Calculated properties

Formula  System  Functional  Nearest-neighbor distance averaged over all atoms [Å]  Vertical height h between the lowest and highest atoms [Å]  Shortest interatomic distance between a substituted site and the remainder of the film [Å]
NbVMn2  thin (110)-oriented layer, ≈10 Å thick, Mn → Fe substitution at the outermost Mn sites  DFT (PBEsol)  2.451  8.543  2.351